Computed values

Formula  Space group  System  Method  Remark  Result
amorphous HfO2 surface at a coverage of 6.7 F atoms per nm²  -  F atom (bonded to Si) of intact adsorbed SiF4, surface coverage 0.84 nm⁻²  r2SCAN on r2SCAN+rVV10 geometries  one small patch, and a learned potential made the glass; the surface is metastable, as it has a lower form; a bond of the surface opens  ground-state Bader charge of F -0.82 e; final-state partial charge on F from Bader analysis, including the charge of the core hole 0.01 e; adsorbate's uptake of Bader electrons in response to core ionisation (overstates the charge transfer) 0.17
diamond-cubic Ge  -  pair made of a substitutional sulfur impurity and fluorine at an interstitial site (S(Ge)–F(i)), at the measured lattice, charge +1, atom: F with 1 Ge at 1.90 Å, part of the defect  r2SCAN  -  ground-state Bader charge of F -0.81 e
bare, unpassivated (10-10) AlN  -  F atom (bonded to C, and to Al of the surface) of intact adsorbed octafluorocyclobutane, surface coverage 1.08 nm⁻²  r2SCAN on r2SCAN+rVV10 geometries  less sure, as electrons probably drifted into a level that the hole pulls down  final-state partial charge on F from Bader analysis, including the charge of the core hole -0.02 e; adsorbate's uptake of Bader electrons in response to core ionisation (overstates the charge transfer) 0.14
single F atom inserted into amorphous W64B20N16  -  in one cell, at the highest saddle of the easiest endless path, with nearby atoms W 2.02, W 2.07, W 2.31, W 2.41 Å away  r2SCAN  a learned potential made the glass  F Bader charge -0.80 e; est. partial vol. of F 13.7 Å^3; greatest distance moved by a host atom (one of the boron atoms) 0.64 angstrom
cubic CaF2  #225  pair made of lanthanum replacing calcium and a fluorine self-interstitial (La(Ca)–F(i)), charge 0, atom: F with 3 Ca at 2.38 to 2.42 Å and 1 La at 2.46 Å, 2.5 Å from the defect  r2SCAN  -  ground-state Bader charge of F -0.84 e; Bader charge difference Δq of F (defective minus pristine crystal) 0.01 e
hexagonal Hf  #194  fluorine at an interstitial site (F(i)), ground-state configuration, F adjacent to 6 Hf  r2SCAN  -  Bader charge on F -0.91 e; Bader atomic volume of fluorine 9.0 Å^3
fluorinated wurtzite ZnO(10-10) with 11.9 F per nm²  -  F atom (bonded to 2 Zn of the surface; one of 3 alike) of reacted NF3 (split into NO (with O from the slab, with no bond to the surface) and 3 × F (on Zn)), surface coverage 0.75 nm⁻²  r2SCAN on r2SCAN+rVV10 geometries  the surface is metastable, as it has a lower form; other products may be lower  ground-state Bader charge of F -0.75 e; final-state partial charge on F from Bader analysis, including the charge of the core hole -0.03 e; adsorbate's uptake of Bader electrons in response to core ionisation (overstates the charge transfer) 0.33; initial-state F 1s CLS range over like atoms (max − min) 0.31 eV
hydroxylated β-Ga2O3(010) at a terminal OH coverage of 5.8 nm⁻² and a bridging OH coverage of 5.8 nm⁻²  -  F atom (bonded to Mo; F-Mo 1.83 Å; one of 2 alike) of intact adsorbed MoF6, surface coverage 0.73 nm⁻²  r2SCAN on r2SCAN+rVV10 geometries  at best metastable, as a reacted form is lower; a bond of the surface opens; less sure, as electrons probably drifted into a level that the hole pulls down  final-state partial charge on F from Bader analysis, including the charge of the core hole 0.05 e; adsorbate's uptake of Bader electrons in response to core ionisation (overstates the charge transfer) 0.45
bare, unpassivated (10-10) GaN  -  F atom (bonded to W; F-W 1.95 Å; one of 2 alike) of intact adsorbed WF6, surface coverage 1.01 nm⁻²  r2SCAN on r2SCAN+rVV10 geometries  partly dissociated, with a bond stretched by over 18%  ground-state Bader charge of F -0.68 e
trigonal Nb2N  #162  fluorine at an interstitial site (F(i)), another low-energy site, F with 6 Nb and 8 N neighbors, 2.18 Å from the nearest ideal Nb lattice position  r2SCAN  -  Bader charge on F -0.90 e; Bader atomic volume of fluorine 8.9 Å^3